[LDA] MnCl2 [No. 4], constrained to the CrCl2 lattice: calculated E_g = 1.86 eV
[HSE06] LiFeI4 [P2/m], spins alternating (010) planes: calculated E_g = 1.36 eV
[r2SCAN] ordered Ca3Sn0.5Si0.5O [No. 225]: calculated E_g = 0.16 eV
[r2SCAN] MnFe8Pd3 [Pmmm]: calculated E_g = 0.00 eV